| crystal | symmetry | case | functional | remark | result |
|---|---|---|---|---|---|
| SiC | P63mc | interstitial He at the C core of the basal 90° Shockley partial, 4H polytype, Burgers vector 1/3⟨1-100⟩, line along ⟨11-20⟩, glide plane (0001), core structure: glide set, with the double-period reconstruction, one defect per 12.3 Å of line | r²SCAN | this method missed its lab check in Si | segregation energy to the dislocation for charge state 0, sign chosen so that positive means attraction 0.63 eV |
| rhombohedral LN | #161 | yttrium substituting for niobium, with the pure elements as reservoirs | HSE06 | a hybrid suits this metal reservoir poorly; not checked against measurements | formation energy (E_F = E_g/2) 1.04 eV; defect formation energy ΔH_D,q (q = 0, E_F = E_V) 3.12 eV |
| O interstitial near the interface of noncrystalline SiO₂ on noncrystalline InGaZnO₄ (model 2) | - | 0.4 Å into the amorphous SiO2 from interface 2, bonded to 2 O at charge +2, bonded to 1 Si + 2 Zn at charge -2 | HSE06 | one site in one model; includes a wider rearrangement of the stack; the defect moves or rebonds away from this site; not converged with the cell's size; this method missed its lab check | -1/-2 CTL referenced to the VBM of amorphous InGaZnO₄ 1.74 eV; E_C − E_t (-1/-2, a-InGaZnO₄) 0.88 eV; -1/-2 CTL referenced to the VBM of amorphous SiO₂ 2.50 eV; E_C − E_t (-1/-2, a-SiO₂) 4.98 eV |
| pristine Ru(0001) after an uptake of 4.0 O atoms nm⁻² | - | recoil ejection of Ru from the surface, kick along the outward normal to the Ru atom, which has 9 Ru-Ru and 1 Ru-O bonds to the surface and lies 1.13 Å below the highest atom, 0.76 nm² cell at 0 K | RPBE on r²SCAN geometries | the same calculation in r2SCAN missed its lab check on differences between elements' cohesive energies | vertical dissociation energy for removing a neutral ruthenium atom at fixed geometry 7.89 eV |
| dissociation of adsorbed SiH₃CH₃ into adsorbed CH₃ and SiH₃ on the Si-terminated (112) surface of tetragonal MoSi₂ carrying 16.9 F atoms per nm² | - | 1.24 nm² cell | optB88-vdW//rev-vdW-DF2 | the same calculation in rev-vdW-DF2 missed its lab check on clean surfaces' barriers; the surface itself rearranges; the layer rearranges into a higher form than its reference, and a lower one may exist; the layer has a lower arrangement that the search missed; may include a further rebuilding of the surface | activation energy of the reverse reaction from the separately adsorbed products 2.52 eV |
| fluorinated h-La₂O₃(0001) with F, rearranged, at 5.0 adsorbed HF per nm² | - | 1.20 nm² cell | r²SCAN+rVV10 | a rebuilt layer, which a real surface needn't reach | mean net atomic charge (Bader) before modification, surface La that gains 2 added F neighbors 2.22 e; mean Bader charge of surface La bonded to 2 added F, after modification 2.31 e; mean interatomic distance prior to modification along the retained back-bonds to F and O neighbours, for surface La later bound to 2 newly introduced F 2.456 Å; avg. length of intact La–F/La–O back bonds, after modification, surface La with 2 added F 2.538 Å |
| Ir(CH₂CHCH₂)₃(a) → Ir(CH₂CHCH₂)₂(CH₂CHCH)(a) + H(a) on the Ir(111) facet | - | - | r²SCAN+rVV10//rev-vdW-DF2 | the same calculation in rev-vdW-DF2 missed its lab check | activation barrier relative to the adsorbed reactant 0.15 eV; TS energy vs. gas-phase reactant -1.56 eV |
| reaction H₂O + Cd(OH)(SH)(H₂O)₂ → H₂S + Cd(OH)₂(H₂O)₂ in aqueous solution | - | undissociated molecules at 1 mol/L in pure water, no explicit solvent | DLPNO-CCSD(T)/CBS//B3LYP-D4 plus ωB97M-V/SMD solvation | checked against only a few measurements | ΔG at 25 °C 67.7 kJ/mol |
| wurtzite aluminum nitride | - | molybdenum substituting for aluminum, charge 0, spin 1/2, about Cs symmetry, nucleus: Al with 4 N at 1.87 to 1.91 Å, 3.3 Å from the atom with the most spin, mean of 2 alike | r²SCAN on HSE06 geometries | the ground state is unsure | net unpaired spin inside the atomic Voronoi polyhedron 0.002 electrons |
| amorphous In-Ga-Zn oxide (In:Ga:Zn = 1:3:6) | - | O atom (neighbours Ga at 1.90 Å (which has 4 O), Zn at 1.97 Å (4 O), Zn at 2.03 Å (3 O), In at 2.17 Å (5 O); 2.61 Å from the defect) at an O vacancy (charge 0; the missing O was bonded to 1 Ga and 3 Zn; nearest metals Ga at 1.6 Å, Zn at 1.7 Å, Zn at 1.8 Å, Zn at 2.7 Å and Zn at 3.0 Å), 1 eV broadening, energy scale calibrated to ZnO's measured peak | r²SCAN with a full core hole | such values missed their lab check; a learned potential made the glass | oxygen K-edge photoabsorption onset (defined by σ reaching 0.25 Mb) 532.56 eV; O K-edge XAS intensity-weighted average energy (IWAE, 528–548 eV) 538.75 eV; energy position of peak 1 of 2 in the O K-edge X-ray absorption near-edge structure 534.3 eV; O K-edge NEXAFS peak energy (2nd peak out of 2) 539.5 eV |
| a 5-atom Bi cluster on bare RuO2(110) | - | lowest form found, unreacted with the surface | r²SCAN+rVV10 | this method missed its lab check; the slab's magnetism may be an artefact | cluster binding energy per atom vs. separated adatoms on the surface (positive = bound) 0.44 eV; binding energy of one atom to the rest of the adsorbed cluster, relative to an isolated adatom (positive if bound) 0.39 eV; binding energy per atom relative to free atoms (positive = bound) 2.89 eV; energy required to break up into separate 3- and 2-atom clusters on the surface 0.07 eV |
| tantalum disilicide | #180 | nitrogen trapped by the silicon vacancy, N next to 1 Si and 2 Ta, including the vacancy's formation, N taken from N2 gas, removed Si referred to the pure element | PBEsol on rescaled r²SCAN geometries | not checked against measurements | solution energy E_sol excluding zero-point energy 2.62 eV; energy of dissolution (r2SCAN ZPVE included) 2.64 eV |